{"compound": "Cu", "space_group": "Fm-3m, cubic", "system": "interstitial carbon atom paired with a substitutional fluorine atom on the copper site, 108-site supercell, 3.57 Å apart, sharing 1 host neighbour, C beside 6 Cu", "method": "r2SCAN meta-GGA", "F off-site displacement [Å]": 0.54}